Calculated properties

When the reaction Ir(hfac)(CO)2* → Ir(CO)2* + hfac* on Ir(211) precovered with 7.7 NH per nm² (1.82 nm² cell, hfac: hexafluoroacetylacetonate) is calculated with optB88-vdW//rev-vdW-DF2 (remark: the same calculation in rev-vdW-DF2 missed its lab check on clean surfaces' barriers; an adsorbed state may be short-lived; it may split as it lands; the barrier may be far too high, as the path may not begin at the reactant's lowest pose; DFT didn't follow the whole path), the activation barrier from the adsorbed reactant is 0.58 eV.